Computed values

compound, symmetry, system, method, CBM depth below vacuum [eV]
Y₂Se₃, C2/c, "(010) facet, 18.0 Å thick film", DFT-PBEsol, 3.92
CsKNa₂Te₂, P3̄m1, "(101̄0) facet, 18.5 Å thick film", AM05, 2.19
AlTiTaO₆, P4₂nm, "(100) facet, 4.6 Å thick film", DFT-HSE06, 4.17
CrAsTe, P2₁3, "(001) facet, 6.3 Å thick film", DFT-r2SCAN, 4.67